{"formula": "monoclinic hafnium(IV) oxide", "case": "N_i–Ti_Hf complex, charge 0, spin 1/2, about C1 symmetry, nucleus: Ti with 7 O at 1.94 to 2.54 Å and 1 N at 2.04 Å, part of the defect, 2.04 Å from the atom with the most spin", "xc": "HSE06 hybrid DFT", "remark": "not checked against measurements; this charge is never the stable one", "⁴⁷Ti quadrupolar coupling constant [MHz]": 39.6, "quadrupole asymmetry parameter": 0.49}
{"formula": "hafnium(IV) silicate (HfSiO4)", "sg": "I4_1/amd, no. 141", "case": "Ti_Hf–P_Si complex, charge -2, spin 1/2, about C1 symmetry, nucleus: Ti with 7 O at 2.05 to 2.55 Å, part of the defect and with the most spin", "xc": "HSE06 hybrid DFT", "remark": "not checked against measurements", "⁴⁷Ti quadrupolar coupling constant [MHz]": -42.3, "quadrupole asymmetry parameter": 0.71}